Computed values

1. YLu3S8 in P1, triclinic, in the unit cell of YSc3S8: DFT-PBEsol (remark: without LO-TO splitting) top zone-centre optical mode 540 cm-1
2. δ-Al3Ni2, -3% axial strain in the [11-20] direction: mBEEF mean atomic volume 13.2 Å3/atom
3. FeSbS in Pmn21, orthorhombic: TASK mean density of states in a window of roughly ±0.2 eV centred on EF 0.194 states/eV per atom, spin polarization around the Fermi energy 40.96 %, maximum local spin moment 1.179 Bohr magnetons
4. V2PdC in R3m, rhombohedral: DFT (LDA) (remark: doubtful: it includes the strain energy of another functional's geometry) formation energy per atom -0.45 eV/atom
5. ordered In0.8Al0.2P0.8Sb0.2 in Imm2, orthorhombic: DFT-PBEsol (remark: doubtful: the gap is so narrow that the bands may be inverted) me* 0.05 m_e
6. Pd2Cu2Zn in I4/mmm, tetragonal: DFT-HSE06 c33 160.6 GPa, c44 85.16 GPa, Poisson's ratio (Hill) 0.343, longitudinal sound velocity vl (polycrystalline) 4.582 km s⁻¹, transverse sound velocity vt of the polycrystalline aggregate 2.238 km s⁻¹, Debye temperature derived from elastic moduli 314.8 K
7. Sr5EuMg2Ag4 in I4/mmm, tetragonal: LDA+U mean density of states in a window of roughly ±0.4 eV centred on EF 0.766 states/eV per atom, spin polarization around the Fermi energy 0.35 %, maximum local spin moment 6.775 Bohr magnetons
8. FeRuSi8 in Cmmm, orthorhombic: DFT-PBEsol ρ 4.313 g cm⁻³, mean nearest-neighbour distance 2.312 Å, lattice parameter a 5.330 Å, unit-cell edge length b 10.35 Å, c 5.325 Å, average of the 8 shortest interatomic distances from the Ru site 2.394 Å
9. Ti2ZnGe3 in Amm2, orthorhombic, ε_biax = -2% in the (100) plane: DFT-HSE06 calculated E_gap 0.00 eV
10. Mg2Pb3S4Se in R3m, rhombohedral: PET-OMAD-S (machine-learned potential) frequency of the lowest Γ-point optical mode (negative values denote imaginary frequencies) -25.92 cm-1
11. TaSi3Ge4 in R3m: PET-OMAD-S (machine-learned potential) formation energy per atom 0.31 eV/atom
12. ZrTiW2Si2 in P4mm: PBEsol+DMFT largest long-lived d-shell local moment in the paramagnetic state 0.145 Bohr magnetons, max. instantaneous d moment 1.628 Bohr magnetons, quasiparticle mass enhancement 1.068
13. Ag2FeSnS4 in Fmm2: rev-vdW-DF2 maximum local spin moment 3.014 Bohr magnetons
14. Al4P3As in P-4m2, +1.6% uniaxial strain along [100]: DFT-r2SCAN c 10.96 Å, ρ 2.698 g cm⁻³, mean nearest-neighbour distance 2.387 Å, minimum first-shell distance around Al 2.377 Å, maximum first-shell bond length around aluminum 2.445 Å, strain averaged over the two transverse directions -0.399 %
15. Ga5Al2As4Sb3 in R3m, -1% biaxial strain in the (10-10) plane: DFT-r2SCAN c 70.64 Å, ρ 5.046 g cm⁻³, mean nearest-neighbour distance 2.492 Å, minimum first-shell distance around Al 2.444 Å, maximum first-shell bond length around aluminum 2.652 Å, strain perpendicular to the (10-10) plane 0.626 %
16. Ag2HgGeS2Te2 in Fmm2, orthorhombic: PET-OMAD-S (machine-learned potential) mean atomic volume 26.7 Å3/atom